Task: estimate the HISS result for molecular N₂ at an interstitial site in a-In-Ga-O (In:Ga atomic ratio 1:1) (at a site beside a void where it rests at charge 0 as an N2 molecule, with N bonded to In at 2.60 Å, and N bonded to Ga at 2.28 Å, Fermi level at the conduction band minimum, against N2 gas) (remark: a learned potential made the glass; not checked against measurements; without dispersion; one site in one model).
Answer: E^f (q = 0) 0.73 eV